Task: estimate the GGA-PBEsol result for interfacial Mg in the Al(111)/Ti-TiN(111) coincidence interface (Ti-terminated TiN) (A = 0.90 nm² per solute, coincidence lattice of 13:12 surface meshes, azimuthal rotation 16.1°, TiN strained by -1.7% and -1.7%) (remark: not checked against measurements; an idealized interface, with no sites tried inside the TiN).
Answer: solute binding energy at the most stable site relative to a substitutional site in bulk Al, negative if bound -0.16 eV

Task: estimate the r²SCAN result for Cd at the Σ9 (221)[1-10] symmetric tilt grain boundary in fcc Al (substituting for Al 2.5 Å from the boundary plane, one solute atom per 0.96 nm²) (remark: this method missed its lab check).
Answer: energy change on moving the solute from a substitutional site in bulk Al to the segregation site -0.19 eV